Computed values

Formula; Symmetry; Theory; net spin moment [μB/atom]
La2Ni15Ag2; R-3m; r2SCAN; 0.36
TlMn₂Cl₅; Cmcm; r²SCAN+U+rVV10; 0.00
CuAlCr₄S₈; F4̄3m; r2SCAN; 0.00
BaFe₂O₄; Cmc2₁; r²SCAN+U; 0.00
RuICl₂; Cmcm; r²SCAN+rVV10; 0.07
Na₄V₂(PO₄)₃; Cc; r²SCAN+U; 0.24
Ra2CdRuO6; Fm-3m; r2SCAN; 0.00
Rb₂PaBr₂Cl₄; I4/mmm; r²SCAN+rVV10; 0.11
graţianite (Bi₂MnS₄); -; r2SCAN; 0.00
TiAu₄In; Pmmm; r2SCAN; 0.14
TaV₁₄Mo; Cmmm; r2SCAN; 0.00
Mn₃AsO₈; P6₃mc; r²SCAN+U; 0.83
UNCl; C2/m; r²SCAN+rVV10; 0.67
MnPd₂Te₂; Ibam; r2SCAN; 0.00
CoIn₂IO₈; Cmmm; r2SCAN; 0.00
BaCu2(TeO3)2Cl2; P21; r2SCAN; 0.00
HfV₂Se₆; C2/m; r²SCAN+rVV10; 0.25
CuCoF₅; C2/c; r²SCAN+U; 0.00
Ti3CrPd12; P4/mmm; r2SCAN; 0.00
Ti2MnPdSb2; R3m; r2SCAN; 0.00
LaTi2Fe9; R-3m; r2SCAN; 1.50
ZnMn₂O₄; Fddd; r²SCAN+U; 0.00
CHCuN₇; P2₁2₁2₁; r²SCAN+rVV10; 0.00
Rb₄BaPu₃O₁₂; Im3̄m; r2SCAN; 0.30